| Compound | Space group | Case | Method | Remark | Result |
|---|---|---|---|---|---|
| Pd5SnGe | P4/mmm, #123 | - | vdW-DF | - | density of states within about 0.2 eV of the Fermi level 0.183 states/eV per atom |
| VSn2TaTe7Se | Pm | at 2 GPa | r²SCAN+D3(BJ) | - | density of states within about 0.4 eV of the Fermi level 0.468 states/eV per atom |
| TaCoIrAl5 | P2, #3 | P2 configuration | DFT-HSE06 | - | density of states within about 0.4 eV of the Fermi level 0.354 states/eV per atom |
| W2RuCo2Si4 | P3m1, #156 | - | DFT-r2SCAN | - | density 8.957 g/cm³; mean distance to the nearest neighbour 2.381 Å; lattice constant a 3.939 Å; lattice constant c 9.642 Å; mean distance from the Co site to its 8 nearest neighbours 2.394 Å |
| Ti2CuAl | Pmmm, #47 | (001)-plane biaxial strain: +3%, cell clamped out of plane | DFT-r2SCAN | - | density of states within about 0.2 eV of the Fermi level 0.783 states/eV per atom; energy relative to the unstrained cell 22.89 meV/atom; mean in-plane stress, positive in tension 7.882 GPa |
| LaLuN2 | P4/mmm, #123 | - | DFT-HSE06 | doubtful | calculated band gap 0.49 eV |
| In2CS | I-42d, #122 | - | DFT-PBEsol | - | bulk modulus 86 GPa |
| Ta2Nb2C3 | C2/m | - | DFT-PBEsol | - | calculated band gap 0.00 eV |
| Cu2Al3 | P-3m1 | +2.4% uniaxial strain along [1-100], other dimensions held | EAM (force field) | - | energy relative to the unstrained cell 9.097 meV/atom; uniaxial stress, positive in tension 8.297 GPa |
| TiFePt2 | I4/mmm, #139 | - | WC | - | density of states within about 0.2 eV of the Fermi level 0.608 states/eV per atom; mean Fermi velocity 4.120 10⁵ m/s; spin polarisation near the Fermi level -31.76 %; largest spin moment on one atom 2.681 μB |
| L12 CrPt3 | - | - | HSE12s | - | calculated band gap 0.00 eV |
| Mg2PbS3 | P-3m1, #164 | - | MN15-L | - | hole mass (harmonic mean over directions) 0.468 m_e |